{"compound": "BaZn2O3", "space_group": "Immm, orthorhombic", "system": "In atom occupying a Zn lattice site, 5.56% In", "method": "DFT-r2SCAN", "unit-cell edge length a [angstrom]": 3.540, "lattice parameter b [angstrom]": 4.328, "unit cell dimension c [angstrom]": 10.58, "mean dopant-site bond length (CN = 5) [angstrom]": 2.137, "relative variation of the volume per atom [%]": 1.786}
{"compound": "V3Si", "space_group": "C2, monoclinic", "system": "Zn atom occupying a Si lattice site, 1 in 8", "method": "DFT-r2SCAN", "unit-cell edge length a [angstrom]": 10.49, "lattice parameter b [angstrom]": 9.401, "unit cell dimension c [angstrom]": 4.855, "mean dopant-site bond length (CN = 8) [angstrom]": 2.513, "relative variation of the volume per atom [%]": 0.579}
{"compound": "CaMgF4", "system": "film, in (001) orientation,, about 8 Å thick (on the ordered crystal's own axes)", "method": "DFT-PBEsol", "unit-cell edge length a [angstrom]": 6.428, "lattice parameter b [angstrom]": 6.428, "average distance from each atom to its closest neighbor [angstrom]": 2.020, "vertical distance between the top and bottom atoms [angstrom]": 6.950}
{"compound": "In3Ga4PAs6", "space_group": "Cm", "method": "DFT-r2SCAN", "unit-cell edge length a [angstrom]": 17.99, "lattice parameter b [angstrom]": 4.117, "unit cell dimension c [angstrom]": 10.08, "conventional unit cell angle β [°]": 112.0}